Formula  Space group  Case  Functional  Remark  Vertical absorption energy for exciting a valence band electron to the defect at charge +2 [eV]
monoclinic HfO2  P21/c  Co on Hf's site, net spin 3 μB at charge +2 and 2 μB at charge +1, in a metastable form at charge +1  HSE06  the same atoms are lower as another defect; the spin is unsure; the host also self-traps holes; such energies were too low in their lab check  1.36